| Formula | Symmetry | Case | Functional | Remark | Result |
|---|---|---|---|---|---|
| InGaZnO4 (indium gallium zinc oxide) | - | recoil event initiated on the oxygen sublattice, layered Ga/Zn-ordered phase, b < a < c, coordinated to 2 Ga + 2 Zn, 182 atoms, T = 0 K, direction [-0.03 -1 -0.16] at 44° to the closest bond, passing 0.7 Å from the Ga atom 3.9 Å along the path, one run at 17.2 eV recoil | r2SCAN molecular dynamics | - | final number of gallium vacancies (V_Ga) 0.00; final number of indium vacancies (V_In) 0.00; final number of oxygen vacancies (V_O) 1; final number of zinc vacancies (V_Zn) 0.00; total number of atoms left in interstitial, off-lattice or antisite positions 2; number of replacement atoms (excluding antisites) 0.00 |
| interstitially incorporated In in amorphous Ta50N32O18 | - | initially placed in the largest voids and relaxed, averaged over sites | r2SCAN | a learned potential made the glass | In Bader charge at the local minimum 0.79 e; Bader volume of In at rest 18.6 Å^3; m_In at the local minimum 0 Bohr magnetons; dNN of In at its relaxed site 2.19 Å |
| monoclinic HfO2 | P21/c | Sc on Hf's site next to Ta on Hf's site, charge 0, atom: Ta with 7 O at 1.93 to 2.22 Å, part of the defect | PBEsol ΔSCF on r2SCAN geometries | such values missed their lab check, which had only other elements; the frozen core may make Ta's shifts 10 to 20% too large | Ta 4f BE shift referenced to the tantalum-on-hafnium defect with charge +1 -0.28 eV |
| third transition state in the aqueous cleavage of the Si-O bond of Si(CH2OH)(OH)2-OSiH3 (a cluster model of a low-k film or a silane's monolayer) by HF | - | 3 further explicit waters, etchant at 1 mol/L, associative path; at this point: Si-O breaks | ωB97M-V/SMD//B3LYP-D4 | - | Si–O(leaving group) Wiberg bond index 0.25; IAO charge on the central Si atom 1.82 e; intrinsic atomic orbital (IAO) charge of the departing oxygen -0.86 e |
| zircon-type ZrSiO4 | - | N on the O site complexed with N on the O site, lowest-energy configuration for each charge state | r2SCAN | the pair may not be bound; its two charges lie on unlike sites or axes; not checked against measurements | E(0/−2) - E_VBM 2.46 eV; pressure coefficient of the (0/-2) charge transition level with respect to the valence band edge 18 meV/GPa; pressure derivative of the (0/-2) level depth below the conduction-band minimum 9 meV/GPa |
| α-cristobalite SiO2(101) slab with 4.9 single Si–OH groups per square nanometer of surface | - | reaction O-H* + SiI4 → O-SiI3* + HI (first ligand exchange), simulation cell of area 1.63 nm² | transition-state theory on r2SCAN+rVV10 | this method missed its lab check on barriers | log10(r/s⁻¹) per free site from the gas at 1 Torr and 100 °C -7.9; log10(r/s⁻¹) per free site from the gas at 1 Torr and 200 °C -6.4; log10(r/s⁻¹) per free site from the gas at 1 Torr and 300 °C -5.4; log10(r/s⁻¹) per free site from the gas at 1 Torr and 400 °C -4.7; log10(k/s⁻¹) from the adsorbed state at 100 °C -2.7; log10(k/s⁻¹) from the adsorbed state at 200 °C 0.4 |
| intermediate of the gas-phase ligand exchange Ta((CH3)3CN)(N(CH3)2)3 + SiH2Cl2 → Ta((CH3)3CN)(N(CH3)2)2Cl + SiH2ClN(CH3)2 | - | singlet state, old and new bonds both present | ωB97X-D3(BJ) | - | entropy minus the summed entropies of the isolated reactants, all at 1 bar and 298 K -194.4 J/(mol K); Hirshfeld charge of the first reactant fragment 0.17 e |
| otherwise hydrogen-terminated Si(001) 2x1 surface with non-rebonded SB-type steps | - | reaction Si3H8(g) → SiH(SiH3)2* + H* (dissociative adsorption) at two neighbouring atoms of a step's edge (bare Si and bare Si), surface supercell of 4.73 nm² | RPBE//r2SCAN+rVV10 | not checked against measurements | pre-reaction adsorption energy, negative when bound 0.49 eV; energy of the product relative to the separated reactants -1.40 eV |
| Pt2Al3 | P-3m1 | free-standing 2.08 nm thick (0001) film, 20 atomic layers, both faces Al-terminated and cut 0.97 Å above the next Pt layer | PBEsol on rescaled r2SCAN geometries | - | Fermi-level DOS per atom 0.181 states/(eV atom) |
| a-Ga2O3 | - | O atom (bonded to 3 Ga; 2.77 Å from the defect) at an O vacancy with one H 2.1 Å away (charge -1; as H on metal; the missing O was bonded to 3 Ga; the metals nearest to the vacant site are Ga at 1.4 Å, Ga at 1.6 Å, Ga at 2.2 Å, Ga at 3.2 Å and Ga at 3.6 Å) | r2SCAN | not checked against measurements; a learned potential made the glass; metals trap two of the electrons; without the cell's charged background, about 0.2 eV higher per unit of positive charge; with the core hole its sign may differ | O 1s BE shift (initial state only) vs. mean O BE of the defect-free film -0.40 eV; O 1s binding energy shift without final-state effects, relative to the same atom in the absence of the defect -0.02 eV |
| TaN/o-Hf0.5Zr0.5O2/TaN stack in short circuit ((001)-oriented Pca2_1 film, Ta-terminated (111) electrodes) | - | 8 cation planes thick, ordered alloy, rock-salt TaN strained to fit the film, abrupt single-domain model, polarization counted from cubic fluorite, with 1/2 O added for each outermost cation at its top interface, polarized away from the top interface, planes counted from the interface that the polarization points away from | r2SCAN+rVV10 | not checked against measurements; an electrode reconstructed | N(EF) in cation plane 7 0.0071 per eV per cation; N(EF) in cation plane 8 0.17 per eV per cation |
| a single Pd adatom on Zr(0001) | - | - | r2SCAN+rVV10 | this method missed its lab check on barriers; the slab's magnetism may be an artefact | hopping diffusion barrier E_hop along the lowest-barrier direction 0.267 eV |
| GaAlSb2 | P-4m2 | Ba on Ga's site, an ordered alloy | r2SCAN+rVV10 with HSE06 band edges | a further charge may be stable; this method missed its lab check | highest thermodynamically stable charge state 0.00 e; q_min (lowest stable charge state) -1 e |
| surface dissociation step CH3CH2CH2CH3* + * → CH3CH2CH2CH2* + H* on Al/Ru-terminated RuAl(110) | - | - | RPBE//rev-vdW-DF2 | the reactant is unbound in this method, so this means little | barrier height from the adsorbed reactant to the transition state 0.81 eV |
| reaction Pt(MeCp)(CH3)3* + H* → Pt(CH3)3* + MeCpH* on Pt(111) | - | MeCpH: 1-methylcyclopentadiene | rev-vdW-DF2 | this method puts whole depositions too far uphill | ΔrE for separately adsorbed species -2.10 eV |
| sublimation Al2(C4H11OSi)2(CH2SiMe3)4(s) → Al2(C4H11OSi)2(CH2SiMe3)4(g) (C4H11OSi has SMILES C[Si](C)(C)C[O-], CH2SiMe3 has SMILES C[Si](C)(C)[CH2-]) | - | molecular solid in P-1, primitive cell of 2 formula units, assumed to pack like the corresponding gallium compound | r2SCAN+rVV10//rev-vdW-DF2 | the same calculation in rev-vdW-DF2 missed its lab check on differences between like compounds | sublimation energy excluding zero-point and thermal contributions 163.0 kJ mol⁻¹; latent heat of sublimation at 298 K 159.6 kJ mol⁻¹ |